Q: What does r2SCAN+rVV10 give for PdGeSe₃ [C2/m, monoclinic]?
A: The ∂Eg/∂p is -148 meV/GPa, the computed change in band gap per unit volumetric strain is 3.31 eV, the computed derivative of the smallest direct gap with respect to ln V is 2.93 eV and the B is 22.4 GPa.

Q: What does DFT (r2SCAN) give for WTiZr [Imma, orthorhombic]?
A: The bulk modulus is 155 GPa.

Q: What does DFT (r2SCAN) give for GaPt₃Ti [C2/c, monoclinic]?
A: The 450 nm reflectance is 53 %, the 550 nm reflectance is 54 %, the 633 nm reflectance is 56 % and the 650 nm reflectance is 57 %.

Q: What does DFT (r2SCAN) give for Al₂Ag₅F₁₂ [C2/m, monoclinic]?
A: The bulk modulus is 61 GPa.